Calculated properties

formula  symmetry  theory  mean atomic volume [A^3/atom]
Hf3Ge2  P4/mbm  r²SCAN  18.8